DFT results

r²SCAN+D4 predicts that the (010) Al₄GaP₄As surface [Cm, no. 8] (3.9 Å film) (remark: doubtful: it includes the strain energy of another functional's geometry) has a surface energy of 0.9 J m-2.
DFT (r2SCAN) predicts that the (100) surface of Y5SiSe4 [I4/m] (18.1 Å film) has an average nearest-neighbor distance of 2.802 Å, a film thickness measured between the outermost atomic centers of 17.67 Å and a minimum nearest-neighbour distance of 2.716 Å.
DFT (PBEsol) predicts that ZnNi₄O₅ [C2/m, no. 12] (remark: not the ground state; doubtful) has a net spin moment of 0.7 μB per atom.
MEAM (force field) predicts that the (11-20) surface of CoPd3 [R-3m] (8.1 Å film) has a surface energy of 1.9 J m-2.